Calculated properties

bare monoclinic WO3(001), reaction N2H4 → NHNH2* + H* (dissociative adsorption), 1.08 nm² cell; transition-state theory on rev-vdW-DF2//r2SCAN+rVV10 (remark: r2SCAN+rVV10 missed its lab check on barriers; charge probably enters the slab's conduction band, so it's sensitive to the k-mesh and method); log₁₀ of the first-order rate constant for reaction from the adsorbed state, in s⁻¹, at 100 °C 1.7; log₁₀ of the first-order rate constant for reaction from the adsorbed state, in s⁻¹, at 200 °C 4.0; log₁₀ of the first-order rate constant for reaction from the adsorbed state, in s⁻¹, at 300 °C 5.6; log₁₀ of the first-order rate constant for reaction from the adsorbed state, in s⁻¹, at 400 °C 6.7
otherwise H-saturated Ge(110), reaction Ga(CH3)2* + H* → GaCH3* + CH4(g) (elimination from an adsorbed fragment; the group's CH3 leaves with the other site's H) at two bonded surface atoms (Ge-Ga(CH3)2 and Ge-H), 1.36 nm² supercell; transition-state theory on ωB97M-V//r2SCAN+rVV10 with a CCSD(T) cluster correction (remark: not checked against measurements); log₁₀ of the first-order rate constant for barrier crossing at 300 °C, in s⁻¹ -5.2; log₁₀ of the first-order rate constant for barrier crossing at 400 °C, in s⁻¹ -2.5; log₁₀ of the first-order rate constant for barrier crossing at 500 °C, in s⁻¹ -0.5
hydroxylated α-cristobalite SiO2(101) (4.9 OH/nm², single silanols), etch step (*O)SiF(CH3)2 + HF(g) + H2O(g) → *OH + H2O(g) + SiF2(CH3)2(g) (HF breaking the last Si-O back bond, with H2O as the proton's relay), cell area 1.63 nm²; transition-state theory on r2SCAN+rVV10 (remark: this method missed its lab check on barriers; the products lie above the transition state); base-10 logarithm of the first-order rate constant in s⁻¹ for reaction of the adsorbed reactant at 25 °C -1.0; base-10 logarithm of the first-order rate constant in s⁻¹ for reaction of the adsorbed reactant at 250 °C 4.5; base-10 logarithm of the first-order rate constant in s⁻¹ for reaction of the adsorbed reactant at 600 °C 7.4
Si(111), with one OH on each top Si atom, etch step (*Si)3Si(OH) + HBr(g) → (*Si)3SiBr + H2O(g) (HBr replacing OH), 1.15 nm² cell; transition-state theory on HSE06-D3(BJ)//r2SCAN+rVV10 with a CCSD(T) cluster correction (remark: r2SCAN+rVV10 missed its lab check on barriers; a higher saddle may lie on the way; the saddle covers only a later part of the step); base-10 logarithm of the first-order rate constant in s⁻¹ for reaction of the adsorbed reactant at 25 °C 1.4; base-10 logarithm of the first-order rate constant in s⁻¹ for reaction of the adsorbed reactant at 250 °C 6.1; base-10 logarithm of the first-order rate constant in s⁻¹ for reaction of the adsorbed reactant at 600 °C 8.6
hydroxylated α-Al2O3(0001) surface bearing 15.3 bridging OH per nm², reaction O-H* + (O)2GaEt* → (O)3Ga* + C2H6 (later ligand exchange; following O-H* + GaEt3 → O-GaEt2* + C2H6 and then O-H* + O-GaEt2* → (O)2GaEt* + C2H6; the grafted Ga is bonded to two O and one OH of the surface), cell area 1.37 nm²; transition-state theory on r2SCAN+rVV10 (remark: this method missed its lab check on barriers); base-10 logarithm of the rate constant in s⁻¹ for crossing the activation barrier at 100 °C -6.7; base-10 logarithm of the rate constant in s⁻¹ for crossing the activation barrier at 200 °C -2.5; base-10 logarithm of the rate constant in s⁻¹ for crossing the activation barrier at 300 °C 0.1; base-10 logarithm of the rate constant in s⁻¹ for crossing the activation barrier at 400 °C 2.0
otherwise clean Si0.5Ge0.5(001)-2×1, strained to the lattice of Si (−2.0%), reaction BCl* → B* + Cl* (decomposition of an adsorbed fragment; the group's Cl moves to a surface Si atom that is two bonds from its site) bridging the two atoms of one dimer (Si and Si), 2.36 nm² cell; transition-state theory on RPBE//r2SCAN+rVV10 (remark: r2SCAN+rVV10 missed its lab check on barriers; may be too high, as neighbouring dimers tilt alike at a saddle; one random arrangement of the alloy); log₁₀ of the first-order rate constant for barrier crossing at 400 °C, in s⁻¹ 4.4; log₁₀ of the first-order rate constant for barrier crossing at 600 °C, in s⁻¹ 6.2; log₁₀ of the first-order rate constant for barrier crossing at 800 °C, in s⁻¹ 7.4; log₁₀ of the first-order rate constant for barrier crossing at 1000 °C, in s⁻¹ 8.2
bare Nb(110) surface, reaction H2O → OH* + H* (dissociative adsorption), 1.23 nm² supercell; transition-state theory on RPBE//r2SCAN+rVV10 (remark: r2SCAN+rVV10 missed its lab check on barriers); log₁₀ of the first-order rate constant for reaction from the adsorbed state, in s⁻¹, at 100 °C 10.9; log₁₀ of the first-order rate constant for reaction from the adsorbed state, in s⁻¹, at 200 °C 11.3
NH2/NH-terminated β-Si3N4(0001) (6.0 NH2/nm², 6.0 NH/nm²), etch step (*N)2(*NH)Si(OCH3) + HF(g) → (*N)2SiF(OCH3)···*NH2 (HF adding across the Si-N back bond (to *NH)), cell area 1.50 nm²; transition-state theory on HSE06-D3(BJ)//r2SCAN+rVV10 with a CCSD(T) cluster correction (remark: r2SCAN+rVV10 missed its lab check on barriers); base-10 logarithm of the first-order rate constant in s⁻¹ for reaction of the adsorbed reactant at 25 °C -16.5; base-10 logarithm of the first-order rate constant in s⁻¹ for reaction of the adsorbed reactant at 250 °C -4.0; base-10 logarithm of the first-order rate constant in s⁻¹ for reaction of the adsorbed reactant at 600 °C 2.5
bare Al(111) surface, reaction F* + SiF3* → SiF4 (ligand's removal by a reducing agent's fragment; following SiF4 → SiF3* + F*; the grafted Si is bonded to one Al of the surface), 1.10 nm² supercell; transition-state theory on RPBE//r2SCAN+rVV10 (remark: not checked against measurements; the reference surface isn't in its lowest form); log₁₀ of the first-order rate constant for barrier crossing at 100 °C, in s⁻¹ 7.0; log₁₀ of the first-order rate constant for barrier crossing at 200 °C, in s⁻¹ 8.0; log₁₀ of the first-order rate constant for barrier crossing at 300 °C, in s⁻¹ 8.7; log₁₀ of the first-order rate constant for barrier crossing at 400 °C, in s⁻¹ 9.1
otherwise bare GaAs(110), reaction CH3* + H* → CH4(g) (recombinative desorption) at two bonded surface atoms (Al-CH3 and As-H), 1.35 nm² supercell; transition-state theory on RPBE//r2SCAN+rVV10 (remark: r2SCAN+rVV10 missed its lab check on barriers; a higher saddle may lie on the way); log₁₀ of the first-order rate constant for barrier crossing at 400 °C, in s⁻¹ 3.0; log₁₀ of the first-order rate constant for barrier crossing at 550 °C, in s⁻¹ 4.9; log₁₀ of the first-order rate constant for barrier crossing at 700 °C, in s⁻¹ 6.1
otherwise clean InSb(110), reaction Cl* + H* → HCl(g) (recombinative desorption) at two bonded surface atoms (In-Cl and Sb-H), 1.80 nm² cell; transition-state theory on r2SCAN+rVV10 (remark: this method missed its lab check on barriers); log₁₀ of the first-order rate constant for barrier crossing at 300 °C, in s⁻¹ 3.8; log₁₀ of the first-order rate constant for barrier crossing at 400 °C, in s⁻¹ 5.1; log₁₀ of the first-order rate constant for barrier crossing at 500 °C, in s⁻¹ 6.1
(10-10) surface of ruthenium carrying 1.1 F per nm² on the terrace, etch step *RuO2F + *F → RuO2F2(g) (the Ru is an adatom, and takes F from the terrace), 0.92 nm² supercell; transition-state theory on r2SCAN+rVV10 (remark: not checked against measurements; a higher saddle may lie on the way; r2SCAN+rVV10's magnetism here may be an artefact; the initial surface has a lower form; the products lie above the transition state); log10 of the barrier-crossing rate constant in s⁻¹ at 25 °C -7.8; log10 of the barrier-crossing rate constant in s⁻¹ at 250 °C 0.9; log10 of the barrier-crossing rate constant in s⁻¹ at 600 °C 5.6